DFT results

| Crystal | Space group | Method | Calculated minimum direct band gap [eV] |
|---|---|---|---|
| tetragonal AgAuF$_{4}$ | P4/mbm | hybrid DFT (HSE06) | 2.76 |